Calculated properties

When BaPbBiTaO6 (R3) is calculated with HSE06 with spin-orbit coupling, the share of the conduction edge's spins on one axis in HSE06 is 50 %, the spin splitting at the conduction edge in HSE06 is 222 meV, the band gap with spin-orbit coupling in HSE06 is 2.85 eV, the share of the valence edge's spins on one axis in HSE06 is 77 %, the spin splitting at the valence edge in HSE06 is 6 meV and the Rashba coefficient of the conduction edge in HSE06 is 1.26 eV Å.